Within PBE0-D3(BJ)//ωB97X-D3(BJ), the gas-phase electron-impact dissociative ionization CFClI₂ + e⁻ → I⁺ + CFClI + 2e⁻ is found to have a thermochemical threshold E_th(0 K) of 12.11 eV.

ZnEt2 adsorbed on β-Si3N4(0001) with 6.0 F and 6.0 NH per nm² (coverage 0.67 × 10¹⁴ cm⁻², molecular state) was studied in ωB97M-V//r2SCAN+rVV10 (remark: not checked against measurements), where its adsorbate binding energy E_b (more negative = stronger binding) equals -0.59 eV.

Within r2SCAN+rVV10, the reaction ZnEt2 → ZnEt* + Et* (dissociative adsorption) on bare Ru(0001) (1.01 nm² cell) (remark: this method missed its lab check on barriers; no saddle was found) is found to have a barrier height with respect to the start of the path of 0.00 eV.

Within HSE06 on r2SCAN geometries, an In atom (bonded to 5 O at 2.06 to 2.30 Å) in non-crystalline In–Ga–Zn oxide with [In]:[Ga]:[Zn] = 3:2:1 (defect-free, melt-quenched sample 2) (remark: such values missed their lab check, which had only other elements; a learned potential made the glass) is found to have a C_Q(¹¹⁵In) of 359 MHz.

Within PBEsol, Sn₃Pd (Cmce, orthorhombic) (crystal structure from r²SCAN, cell edges b, c, a in order of increasing length) is found to have an areal ballistic conductance for transport normal to the (001) plane of 0.390 ×10¹⁵ S/m², an areal ballistic conductance for transport normal to the (100) plane of 0.406 ×10¹⁵ S/m², an areal ballistic conductance for transport normal to the (010) plane of 0.398 ×10¹⁵ S/m², an areal ballistic conductance for transport normal to the (110) plane of 0.420 ×10¹⁵ S/m², an areal ballistic conductance for transport normal to the (101) plane of 0.408 ×10¹⁵ S/m² and an areal ballistic conductance for transport normal to the (011) plane of 0.397 ×10¹⁵ S/m².

O-atom loss on electron ionization of gaseous AlOBr (products: AlBr⁺ + O + 2 e⁻) was studied in PBE0-D3(BJ)//ωB97X-D3(BJ) (remark: not checked against measurements), where its thermochemical threshold E_th(0 K) equals 13.12 eV.

Within TASK, interstitial H near the interface of amorphous Al2O3 on β-Ga2O3(-201) (5.3 Å deep in the amorphous Al₂O₃ measured from interface #1, number of bonds: 1 to O for charge +1 e, 2 to Al for charge -1 e) (remark: one site in one model; the same calculation in HSE06 missed its lab check) is found to have a defect effective U parameter centered on charge state 0 of -4.63 eV.

A (100)-oriented surface of nickel monosilicide (NiSi) (Pnma, orthorhombic) (MnP-type structure, axes b < a < c, 15.3 Å slab, cut between atomic planes 0.87 Å apart, with Ni outermost on one side and Si on the other, reconstructed in a cell of 5.56 × 6.69 Å, on the side cut with Ni outermost, for the Si atom 0.95 Å below the outermost atom) was studied in r²SCAN (remark: r2SCAN probably overstates the clean faces' magnetism), where its net Bader charge equals 0.42 e and its d_min(Si-Ni) equals 2.265 Å.

Within r²SCAN, an unsupported (0001) film with a thickness of 2.39 nm, made of molybdenum phosphide (MoP) (P6̄m2, hexagonal) (15 atomic layers, Mo-terminated on both sides, T = 300 K, transport along [11̄00]) (remark: not checked against measurements) is found to have a ballistic conductance per unit width for a Fermi level shift of -0.2 eV of 18.0 G₀/nm, a ballistic conductance per unit width for a Fermi level shift of -0.1 eV of 18.4 G₀/nm, a ballistic conductance per unit width for a Fermi level shift of +0.1 eV of 16.9 G₀/nm and a ballistic conductance per unit width for a Fermi level shift of +0.2 eV of 16.4 G₀/nm.

The reaction [C8H17S]* + MoCl5 → Cl* + [C8H17S]MoCl4* at a full inhibitor layer of 1-octanethiol (bound by OctSH → C8H17S* + ½ H2; 5.9 per nm²) on bare Mo(110) (1.54 nm² cell) was studied in optB88-vdW//r2SCAN+rVV10 (remark: not checked against measurements; the top may be a constrained point on the way into the layer), where its TS energy relative to separated reactants equals 2.09 eV.

Within HSE06-D3(BJ)//r2SCAN+rVV10, the reaction O-SiMe2(NMe2)* + MeOH → O-SiMe2(OMe)* + HNMe2 (co-reactant's ligand exchange; following O-H* + SiMe2(NMe2)2 → O-SiMe2(NMe2)* + HNMe2; the grafted Si is bonded to one O of the surface) on hydroxylated α-cristobalite SiO₂(101) with 4.9 single silanols per nm² (in-plane supercell area 1.63 nm²) (remark: not checked against measurements; includes a rearrangement after desorption; the by-product is still bonded) is found to have a product desorption energy of -0.70 eV.

the gas-phase dissociative electron attachment e⁻ + 4-MeC6H4NH2 → C7H8N⁻ (SMILES Cc1ccc([NH])cc1) + H (parent molecule: 4-methylaniline) was studied in B2GP-PLYP-D3(BJ)//ωB97X-D3(BJ) (remark: not checked against measurements), where its thermochemical threshold E_th(0 K) equals 2.32 eV.

Within LAK ΔSCF on r2SCAN geometries, an O atom (neighbours Ga at 1.84 Å (which has 4 O), Ga at 1.86 Å (4 O), Zn at 1.89 Å (4 O); 2.48 Å from the defect) at an O vacancy (charge +2; the missing O was bonded to 3 Ga; nearest metals Ga at 2.5 Å, Ga at 2.7 Å, Ga at 3.3 Å, Zn at 3.3 Å and Zn at 3.4 Å) in non-crystalline In–Ga–Zn oxide with [In]:[Ga]:[Zn] = 1:2:1 (remark: not checked against measurements; a learned potential made the glass; includes a lasting rearrangement of the glass; without the cell's charged background, about 0.2 eV higher per unit of positive charge) is found to have an O 1s binding energy relative to the average for oxygen in the defect-free film of 0.74 eV.

Within RPBE, Mn at the Σ11 (332)[1-10] symmetric tilt grain boundary in fcc Cu (one solute atom per 1.20 nm²) (remark: the same calculation in r2SCAN missed its lab check) is found to have a segregation energy at the most stable site, relative to a substitutional site in bulk Cu (negative = favorable segregation) of -0.15 eV.

a stack of orthorhombic Hf0.5Zr0.5O2 between TiN(111) electrodes (IF2) was studied in r²SCAN (remark: one small model of the interface; the same calculation in HSE06 failed its lab check), where its barrier for electron emission from the metal Fermi level to the oxide conduction band edge equals 0.55 eV.

gaseous Mg(SMe)2⁺ (doublet, cation of: bis(methanethiolato)magnesium) was studied in ωB97X-D3(BJ), where its Mg partial atomic charge (Hirshfeld) equals 0.74 e, its least positive Hirshfeld charge on one methanethiolato ligand equals -0.17 e, its most positive Hirshfeld charge on one methanethiolato ligand equals 0.43 e, its Hirshfeld spin density on Mg equals 0.03, its lowest Hirshfeld spin population on one methanethiolato ligand equals 0.01 and its highest Hirshfeld spin population on one methanethiolato ligand equals 0.97.

HfO₂:Si (6.25 cat%) in the monoclinic P21/c phase (on a (111) polar-phase template at -1% epitaxial strain, in its own energetically favored orientation, one Hf₃₀Si₂O₆₄ quasirandom configuration) was studied in HSE06 on r2SCAN+rVV10 geometries (remark: not checked against measurements; the monoclinic phase is strongly distorted), where its computed electronic band gap (counting any defect levels) equals 6.1 eV.

half-Heusler MgPtSb (F-43m) was studied in RPBE + Boltzmann transport with electron-phonon scattering (remark: the same calculation in r2SCAN missed its lab check), where its electron-phonon resistivity ρ_e-ph at T = 295 K equals 15.2 μΩ·cm and its carrier mean free path of the electrons at 295 K, as the ρλ product over the electron-phonon resistivity equals 8.09 nm.

Within HSE06 (partly with r2SCAN force constants) + T-matrix and Boltzmann transport, Co on Si's site in 4H-SiC (P63mc) (4H polytype, hexagonal (h) Si site, charge +1, no free-carrier scattering, 1e20 defects/cm³, averaged over directions) (remark: the same calculation in r2SCAN missed its lab check on dopants that give free carriers; the defect's scattering is probably a little low; from a small supercell, whose images affect the defect strongly) is found to have a drop in κ_lat at room temperature of 47 % and a 1/κ_defective − 1/κ_pristine at room temperature of 1.8 m K/kW.

An Al_In center in c-indium(III) oxide (+2 charge state, on the S₆ indium site) was studied in r²SCAN, where its Al–O distance (4th nearest O atom) equals 1.99 Å, its Al–O stretching force constant for the 4th nearest O atom equals 0.7 eV/Å², its Al–O distance (5th nearest O atom) equals 2.03 Å, its Al–O stretching force constant for the 5th nearest O atom equals -0.3 eV/Å², its Al–O distance (6th nearest O atom) equals 2.07 Å and its Al–O stretching force constant for the 6th nearest O atom equals 0.3 eV/Å².

Within rev-vdW-DF2, BuSH adsorbed on bare θ-TaN(0001), ending in Ta (coverage 1.12 per nm², reacted: split into C4H8 (on Ta), S (on Ta) and 2 × H (on Ta), 1 S-C, 1 C-H and 1 S-H bonds opened) (remark: the same calculation in r2SCAN+rVV10 missed its lab check; the surface is metastable, as it has a lower form; other products may be lower) is found to have an adsorption energy with surface reaction, referenced to the gas-phase molecule (exothermic negative) of -6.09 eV.

interstitial-C-containing asymmetric Σ27 GB in bcc W, planes (1 4̄ 1)/(1̄1 4̄ 5), misorientation angle 35.4° (MLFF-screened site, rank 3 out of 77 counting from the most stable, areal solute concentration 0.78 atoms/nm²) was studied in PBEsol (remark: not checked against measurements; the solute changed the boundary's structure), where its solute energy relative to that at its most favourable site in bulk W (negative values indicate a segregation tendency) equals -2.68 eV.

NH₂O⁻-mediated Si–N bond breaking in the Si(NH₂)₃-NHSiH₃ cluster model of silicon nitride in water (associative attack at 1 molar etchant, with 3 more water molecules included explicitly) was studied in ωB97M-V/SMD//B3LYP-D4 (remark: this method missed its lab check), where its ΔG of the reactant complex vs. separated reactants (25 °C) equals 16.9 kJ/mol, its free energy of the Si–O bond-forming transition state TS1 relative to the isolated reactants at 25 °C equals 44.4 kJ/mol, its G_rel of the 1st intermediate (adduct, T = 25 °C, referenced to separated reactants) equals 27.4 kJ/mol, its G_rel of the 2nd TS (H transfer, 25 °C, reference: reactants at infinite separation) equals 60.0 kJ/mol, its second-intermediate free energy referenced to the free reactants (adduct, 25 °C) equals 59.8 kJ/mol and its ΔG of the product complex vs. separated reactants (25 °C) equals -2.9 kJ/mol.

Si dangling bond back-bonded to two N and one O near the Si₂N₂O/Si(001) interface (3.4 Å into the amorphous Si2N2O from interface 2, total charge 0, reaction: Si-H + HF → Si-F + H2) was studied in r2SCAN + harmonic transition-state theory (remark: one path at one site in one model; only H's modes are counted; no tunnelling; not checked against measurements), where its deuterium kinetic isotope effect (k_H/k_D) for the backward reaction at 125 °C equals 1.3 and its deuterium kinetic isotope effect (k_H/k_D) for the backward reaction at 400 °C equals 1.6.